| Formula | Functional | Remark | Result |
|---|---|---|---|
| one adsorbed tantalum atom at a step with a triangular microfacet (B type) on the (0001) surface of ruthenium | transition-state theory on RPBE with PBEsol's prefactor | the same calculation in r2SCAN+rVV10 missed its lab check on barriers | per-path rate constant for adatom hopping on the terrace at 25 °C 14000 s⁻¹; per-path rate constant for adatom hopping on the terrace at 100 °C 620000 s⁻¹; per-path rate constant for adatom hopping on the terrace at 250 °C 4.6e+07 s⁻¹; per-path rate constant for adatom hopping on the terrace at 400 °C 5e+08 s⁻¹ |
| single Pd adatom at a type-A step edge (square microfacet) of Pt(111) | transition-state theory on r2SCAN+rVV10 with PBEsol's prefactor | this method missed its lab check on barriers; the slab's magnetism may be an artefact | per-path rate constant for adatom hopping on the terrace at 25 °C 2.9e+08 s⁻¹; per-path rate constant for adatom hopping on the terrace at 100 °C 1.7e+09 s⁻¹; per-path rate constant for adatom hopping on the terrace at 250 °C 1.3e+10 s⁻¹; per-path rate constant for adatom hopping on the terrace at 400 °C 4.1e+10 s⁻¹ |
| a single Cr adatom at an A step (with a square microfacet) of Co(0001) | transition-state theory on RPBE | the same calculation in r2SCAN+rVV10 missed its lab check on barriers; functionals disagree on its spin | per-path rate constant for adatom hopping on the terrace at 25 °C 5.4e+10 s⁻¹ |
| single Pd adatom at a type-A step edge (square microfacet) of Al(111) | transition-state theory on RPBE with r2SCAN+rVV10's prefactor | the same calculation in r2SCAN+rVV10 missed its lab check on barriers; the adatom is metastable, as it's lower once it enters or rearranges the surface; only a scale, as the barrier is under 3 kT | per-path rate constant for adatom hopping on the terrace at 100 °C 2.1e+11 s⁻¹; per-path rate constant for adatom hopping on the terrace at 250 °C 4.3e+11 s⁻¹; per-path rate constant for adatom hopping on the terrace at 400 °C 6.4e+11 s⁻¹ |
| a single Ru adatom at a B step (with a triangular microfacet) of Pd(111) | transition-state theory on PBEsol | the same calculation in r2SCAN+rVV10 missed its lab check on barriers; the adatom is metastable, as it's lower once it enters or rearranges the surface; only a scale, as the barrier is under 3 kT | per-path rate constant for adatom hopping on the terrace at 100 °C 1.9e+11 s⁻¹; per-path rate constant for adatom hopping on the terrace at 250 °C 3.9e+11 s⁻¹; per-path rate constant for adatom hopping on the terrace at 400 °C 5.9e+11 s⁻¹ |
| one adsorbed nickel atom at a step with a triangular microfacet (B type) on the (0001) surface of osmium | transition-state theory on RPBE with r2SCAN+rVV10's prefactor | the same calculation in r2SCAN+rVV10 missed its lab check on barriers | per-path rate constant for adatom hopping on the terrace at 25 °C 1.6e+07 s⁻¹; per-path rate constant for adatom hopping on the terrace at 100 °C 1.9e+08 s⁻¹; per-path rate constant for adatom hopping on the terrace at 250 °C 3.2e+09 s⁻¹; per-path rate constant for adatom hopping on the terrace at 400 °C 1.5e+10 s⁻¹ |
| stepped W(110) surface with a single Sb adatom at a close-packed step | transition-state theory on PBEsol with r2SCAN+rVV10's prefactor | the same calculation in r2SCAN+rVV10 missed its lab check on barriers | per-path rate constant for adatom hopping on the terrace at 25 °C 6.7 s⁻¹; per-path rate constant for adatom hopping on the terrace at 100 °C 1400 s⁻¹; per-path rate constant for adatom hopping on the terrace at 250 °C 580000 s⁻¹; per-path rate constant for adatom hopping on the terrace at 400 °C 1.7e+07 s⁻¹ |
| a single Ni adatom at a close-packed step of Ta(110) | transition-state theory on r2SCAN+rVV10 with PBEsol's prefactor | this method missed its lab check on barriers; the program warned about an electronic state; the slab's magnetism may be an artefact | per-path rate constant for adatom hopping on the terrace at 25 °C 3500 s⁻¹; per-path rate constant for adatom hopping on the terrace at 100 °C 190000 s⁻¹; per-path rate constant for adatom hopping on the terrace at 250 °C 1.9e+07 s⁻¹; per-path rate constant for adatom hopping on the terrace at 400 °C 2.4e+08 s⁻¹ |
| stepped Au(100) surface with a single Zn adatom at a close-packed step | transition-state theory on RPBE with r2SCAN+rVV10's prefactor | the same calculation in r2SCAN+rVV10 missed its lab check on barriers | per-path rate constant for adatom hopping on the terrace at 25 °C 30000 s⁻¹; per-path rate constant for adatom hopping on the terrace at 100 °C 1.4e+06 s⁻¹; per-path rate constant for adatom hopping on the terrace at 250 °C 1.1e+08 s⁻¹; per-path rate constant for adatom hopping on the terrace at 400 °C 1.2e+09 s⁻¹ |
| a single Ag adatom at a B step (with a triangular microfacet) of Hf(0001) | transition-state theory on PBEsol | the same calculation in r2SCAN+rVV10 missed its lab check on barriers; only a scale, as the barrier is under 3 kT | per-path rate constant for adatom hopping on the terrace at 250 °C 1.4e+11 s⁻¹; per-path rate constant for adatom hopping on the terrace at 400 °C 2.3e+11 s⁻¹ |
| single Ti adatom at a type-A step edge (square microfacet) of Mg(0001) | transition-state theory on r2SCAN+rVV10 | this method missed its lab check on barriers; the search for paths was incomplete; the adatom is metastable, as it's lower once it enters or rearranges the surface; a saddle lies slightly off the traced path | per-path rate constant for adatom hopping on the terrace at 25 °C 3.5e+10 s⁻¹; per-path rate constant for adatom hopping on the terrace at 100 °C 7.7e+10 s⁻¹ |
| a single Zn adatom at an A step (with a square microfacet) of Cu(111) | transition-state theory on PBEsol with r2SCAN+rVV10's prefactor | the same calculation in r2SCAN+rVV10 missed its lab check on barriers; only a scale, as the barrier is under 3 kT | per-path rate constant for adatom hopping on the terrace at 25 °C 1.9e+11 s⁻¹; per-path rate constant for adatom hopping on the terrace at 100 °C 2.9e+11 s⁻¹; per-path rate constant for adatom hopping on the terrace at 250 °C 4.7e+11 s⁻¹; per-path rate constant for adatom hopping on the terrace at 400 °C 6.1e+11 s⁻¹ |
| one adsorbed nickel atom at a step with a triangular microfacet (B type) on the (0001) surface of zirconium | transition-state theory on RPBE with PBEsol's prefactor | the same calculation in r2SCAN+rVV10 missed its lab check on barriers; the adatom is metastable, as it's lower once it enters or rearranges the surface; the program warned about an electronic state; the slab's magnetism may be an artefact | per-path rate constant for adatom hopping on the terrace at 25 °C 4.3e+09 s⁻¹; per-path rate constant for adatom hopping on the terrace at 100 °C 1.6e+10 s⁻¹; per-path rate constant for adatom hopping on the terrace at 250 °C 7.6e+10 s⁻¹ |
| one adsorbed rhodium atom at a step with a triangular microfacet (B type) on the (111) surface of iridium | transition-state theory on r2SCAN+rVV10 | this method missed its lab check on barriers; the program warned about an electronic state | per-path rate constant for adatom hopping on the terrace at 25 °C 2e+08 s⁻¹; per-path rate constant for adatom hopping on the terrace at 100 °C 1.3e+09 s⁻¹; per-path rate constant for adatom hopping on the terrace at 250 °C 1.1e+10 s⁻¹; per-path rate constant for adatom hopping on the terrace at 400 °C 3.5e+10 s⁻¹ |
| a single Bi adatom at a close-packed step of Ni(100) | transition-state theory on r2SCAN+rVV10 with RPBE's prefactor | this method missed its lab check on barriers | per-path rate constant for adatom hopping on the terrace at 25 °C 12 s⁻¹; per-path rate constant for adatom hopping on the terrace at 100 °C 2000 s⁻¹; per-path rate constant for adatom hopping on the terrace at 250 °C 720000 s⁻¹; per-path rate constant for adatom hopping on the terrace at 400 °C 1.9e+07 s⁻¹ |
| one adsorbed chromium atom at a step with a triangular microfacet (B type) on the (111) surface of rhodium | transition-state theory on r2SCAN+rVV10 with PBEsol's prefactor | this method missed its lab check on barriers; the slab's magnetism may be an artefact; only a scale, as the barrier is under 3 kT | per-path rate constant for adatom hopping on the terrace at 250 °C 2e+11 s⁻¹; per-path rate constant for adatom hopping on the terrace at 400 °C 3.5e+11 s⁻¹ |
| stepped Ag(100) surface with a single Cr adatom at a close-packed step | transition-state theory on RPBE with r2SCAN+rVV10's prefactor | the same calculation in r2SCAN+rVV10 missed its lab check on barriers | per-path rate constant for adatom hopping on the terrace at 25 °C 290000 s⁻¹; per-path rate constant for adatom hopping on the terrace at 100 °C 7.5e+06 s⁻¹; per-path rate constant for adatom hopping on the terrace at 250 °C 3.1e+08 s⁻¹; per-path rate constant for adatom hopping on the terrace at 400 °C 2.5e+09 s⁻¹ |
| a single Rh adatom at a B step (with a triangular microfacet) of Zn(0001) | transition-state theory on PBEsol | the same calculation in r2SCAN+rVV10 missed its lab check on barriers; probably depends on the cell's size; the prefactor is assumed, and may be tenfold off | per-path rate constant for adatom hopping on the terrace at 25 °C 0.00077 s⁻¹; per-path rate constant for adatom hopping on the terrace at 100 °C 1.5 s⁻¹; per-path rate constant for adatom hopping on the terrace at 250 °C 9400 s⁻¹; per-path rate constant for adatom hopping on the terrace at 400 °C 1.3e+06 s⁻¹ |